formula, symmetry, system, measured, method, remark, result
CaCdAsH, "P63mc, hexagonal", -, -, DFT (PBEsol), doubtful, average high-frequency dielectric constant 9.638; polarization-averaged long-wavelength refractive index 3.104
NaAgPtF6, "P312, trigonal", -, -, DFT (PBEsol), -, average high-frequency dielectric constant 2.698; polarization-averaged long-wavelength refractive index 1.642; double refraction (n_e − n_o) -0.195
TaAsO5, P4/n, -, -, DFT (PBEsol), -, average high-frequency dielectric constant 4.446; polarization-averaged long-wavelength refractive index 2.108
NaLa2TaSO5, Pc, -, -, DFT (PBEsol), -, average high-frequency dielectric constant 4.731; polarization-averaged long-wavelength refractive index 2.175
Cs3AuI2, "I4/mmm, tetragonal", same cell size and shape as Rb3AuI2, -, DFT (PBEsol), -, average high-frequency dielectric constant 3.502; polarization-averaged long-wavelength refractive index 1.871; double refraction (n_e − n_o) -0.002
RbNaGe2H6, "Pm, monoclinic", same cell size and shape as KNaGe2H6, -, r2SCAN+D3(BJ), -, average high-frequency dielectric constant 3.771; polarization-averaged long-wavelength refractive index 1.942
BeCd3Se4, "I-42m, tetragonal", -, -, N12, doubtful, average high-frequency dielectric constant 7.172; polarization-averaged long-wavelength refractive index 2.678
Ba2CN2BrCl, Cm, -, -, DFT (PBEsol), -, average high-frequency dielectric constant 3.374; polarization-averaged long-wavelength refractive index 1.837
InGaSTe, "Pm, monoclinic", -, -, DFT (PBEsol), doubtful, average high-frequency dielectric constant 14.30; polarization-averaged long-wavelength refractive index 3.781
Cs3Rb3H3BrCl2, "Cm, monoclinic", -, -, DFT (LDA), -, average high-frequency dielectric constant 2.750; polarization-averaged long-wavelength refractive index 1.658
BaTiN2, "P4/nmm, tetragonal", -, -, DFT (PBEsol), doubtful, average high-frequency dielectric constant 10.38; polarization-averaged long-wavelength refractive index 3.221
Ag2SiO3, "P21/c, monoclinic", -, -, DFT (r2SCAN), doubtful, average high-frequency dielectric constant 4.060; polarization-averaged long-wavelength refractive index 2.015
SrBiAsO6, "P312, trigonal", -, -, SG4, -, average high-frequency dielectric constant 4.168; polarization-averaged long-wavelength refractive index 2.042; double refraction (n_e − n_o) -0.368
ScIn3AlN5, R3m, -, -, r2SCAN+D3(BJ), doubtful, average high-frequency dielectric constant 6.703; polarization-averaged long-wavelength refractive index 2.589
CaAlNO, Pmc21, -, -, AM05, -, average high-frequency dielectric constant 4.246; polarization-averaged long-wavelength refractive index 2.061
MgSe, "F-43m, cubic", same cell size and shape as MgPo, "unstrained MgSe (phase not stated): refractive index = 2.44 (at 589 nm); unstrained MgSe (rock salt, Fm-3m): electronic permittivity = 5.9", SOGGA11, -, average high-frequency dielectric constant 4.300; polarization-averaged long-wavelength refractive index 2.074; double refraction (n_e − n_o) 0.000